Computed values

## NbZrN (No. 129)
anisotropic Eliashberg theory in r2SCAN results
superconducting temperature by anisotropic Eliashberg theory in r2SCAN: 4.4 K

## Ga7Pt3 (No. 229)
anisotropic Eliashberg theory in r2SCAN results
superconducting temperature by anisotropic Eliashberg theory in r2SCAN: 0.0 K

## TiZrN2 (No. 166)
anisotropic Eliashberg theory in r2SCAN results
superconducting temperature by anisotropic Eliashberg theory in r2SCAN: 13.0 K

## Mg2LaLi (No. 63)
anisotropic Eliashberg theory in r2SCAN results
superconducting temperature by anisotropic Eliashberg theory in r2SCAN: 0.6 K

## ScTbSe2 (No. 166)
anisotropic Eliashberg theory in r2SCAN results
superconducting temperature by anisotropic Eliashberg theory in r2SCAN: 6.2 K

## In3IrRh2Zr3 (No. 174)
anisotropic Eliashberg theory in r2SCAN results
superconducting temperature by anisotropic Eliashberg theory in r2SCAN: 3.1 K

## BeCr2SiB2 (No. 38)
anisotropic Eliashberg theory in r2SCAN results
superconducting temperature by anisotropic Eliashberg theory in r2SCAN: 0.0 K

## Mo2W6V3 (No. 12)
anisotropic Eliashberg theory in r2SCAN results
superconducting temperature by anisotropic Eliashberg theory in r2SCAN: 0.0 K

## Cu2Te2Se (No. 2)
anisotropic Eliashberg theory in r2SCAN results
superconducting temperature by anisotropic Eliashberg theory in r2SCAN: 0.6 K

## NbTaC2 (No. 166)
anisotropic Eliashberg theory in r2SCAN results
superconducting temperature by anisotropic Eliashberg theory in r2SCAN: 12.9 K

## Cu2GeSb (No. 187)
anisotropic Eliashberg theory in r2SCAN results
superconducting temperature by anisotropic Eliashberg theory in r2SCAN: 1.8 K

## Sc3S4 (No. 65)
anisotropic Eliashberg theory in r2SCAN results
superconducting temperature by anisotropic Eliashberg theory in r2SCAN: 0.2 K